First-principles data

Q: What does HSE06 give for BeAg₂SiSe₄ (I-4)?
A: The ρ is 5.277 g cm⁻³, the mean distance to the closest neighbouring atom is 2.353 Å, the unit-cell parameter a is 5.902 Å, the cell parameter along the c axis is 10.28 Å and the average distance d$_{avg}$ from Se to the 4 nearest atoms is 2.465 Å.

Task: estimate the HSE06 result for Sb substituting for Bi ($\mathrm{Sb_{Bi}}$) in RhBiS (P2$_{1}$3, cubic) (1 out of 8) (remark: doubtful: it includes the strain energy of another functional's geometry).
Answer: energy of substitution -0.57 eV

Q: What does r2SCAN give for the (010) surface of BaN6 (P21/m) (4.3 Å film)?
A: The E$_{vac}$ − E$_{VBM}$ is 5.88 eV.

Q: What does N12 give for RhPtPdSn (Pmmm, orthorhombic)?
A: The electronic DOS in a window of about ±0.4 eV centered on the Fermi energy is 0.826 states/eV per atom.

Q: What does PBEsol give for the (1 0 0) surface plane of LaZnNiGe$_{2}$ (I$\bar{4}$m2, tetragonal) (film 6.2 angstroms in thickness)?
A: The vacuum work function is 4.01 eV.

Q: What does LDA give for Ni3In (P63/mmc)?
A: The electronic DOS in a window of about ±0.4 eV centered on the Fermi energy is 1.254 states/eV per atom, the spin polarization near the Fermi level is -12.16 % and the maximum local spin moment is 0.123 μB.

Task: estimate the HSE06 result for ZnTeO$_{3}$ (Pnma, orthorhombic).
Answer: theoretical bandgap 4.45 eV

Q: What does HSE06 give for a film with its surfaces parallel to the (100) planes of Y$_{2}$Mo$_{2}$Ge$_{2}$C (thickness t ≈ 9 Å (ordered-cell indices))?
A: The vacuum work function is 3.38 eV.

Task: estimate the r2SCAN result for Pb substituting for Ti ($\mathrm{Pb_{Ti}}$) (8-fold site) in Ti$_{5}$Sn$_{3}$ (P6$_{3}$/mcm, hexagonal) (1 out of 20).
Answer: unit-cell parameter a 8.112 Å, cell parameter along the c axis 5.458 Å, average distance from the dopant site to its 8 nearest neighbors 2.918 Å and per-atom volume change ΔV/V$_{0}$ 2.402 %

Q: What does r²SCAN-L give for the (010) surface of RbGeF2Cl (P21/m) (18.0 Å film) (remark: doubtful: it includes the strain energy of another functional's geometry)?
A: The surface energy σ is 0.16 J m-2.

Q: What does r2SCAN give for a neutral vacancy on the Ag sublattice ($\mathrm{V_{Ag}}$) (4-fold site) in BaMg$_{2}$Ag$_{4}$Zn (R$\bar{3}$m, rhombohedral) (supercell size: 32 atoms, reference: pure elements)?
A: The E$_{form}$ is 0.34 eV.

Task: estimate the GAM result for GaAl$_{6}$P$_{3}$As$_{4}$ (C2/m, monoclinic).
Answer: electronic DOS in a window of about ±0.4 eV centered on the Fermi energy 0.378 states/eV per atom

Q: What does PBEsol+DMFT give for the (11-20) surface of CoWP2 (P63/mmc) (6.5 Å film)?
A: The maximum dynamically screened moment of a d shell in the paramagnetic state is 0.138 μB, the instantaneous d-shell moment (maximum over sites) is 1.364 μB and the quasiparticle mass enhancement 1/Z is 1.125.

Q: What does r²SCAN+D3(BJ)-ATM give for the (10$\bar{1}$0) surface plane of Sr$_{2}$Zn$_{6}$Ga$_{3}$ (P$\bar{6}$2m, hexagonal) (film 6.7 angstroms in thickness) (remark: doubtful: it includes the strain energy of another functional's geometry)?
A: The surface energy σ is 0.93 J m-2.

Q: What does LDA give for the (11$\bar{2}$0) surface plane of MgPbSnSe$_{3}$ (P3m1, trigonal) (film 4.1 angstroms in thickness) (remark: doubtful: it includes the strain energy of another functional's geometry)?
A: The surface energy σ is 0.32 J m-2.

Q: What does LDA give for a (0001) film of Mn2Ga2Si (about 10 Å thick (on the ordered crystal's own axes), with In for the outermost Ga)?
A: The vacuum work function is 4.63 eV.